Computed values

Calculations on the reaction Ru(CH2CHCHCH2)(PhEt)* → Ru(CH2CHCHCH2)* + PhEt* on Ru(0001) precovered with 7.5 H per nm² (1.59 nm² cell, PhEt: ethylbenzene) with r2SCAN+rVV10//rev-vdW-DF2 (remark: the same calculation in rev-vdW-DF2 missed its lab check on clean surfaces' barriers; a bond is so stretched that an adsorbate may be little more than its pieces) yield an Ea from the adsorbed reactant of 0.03 eV.
With r2SCAN+rVV10//rev-vdW-DF2, we obtain for the reaction Al(N(CH3)2)2Cl* → Al(N(CH3)2)2* + Cl* on Al/Cu-terminated η2-CuAl(001) (axes b < c < a) (remark: the same calculation in rev-vdW-DF2 missed its lab check) an Ea from the adsorbed reactant of 0.96 eV and a transition-state level on the energy profile, with the gas-phase reactant as zero of -2.41 eV.